{"compound": "Ba3Mn2MoO9", "space_group": "P-3m1", "method": "r2SCAN", "Curie temperature [K]": 356, "mean field temperature [K]": 720, "Curie Weiss temperature [K]": 720, "magnon bandwidth [meV]": 187}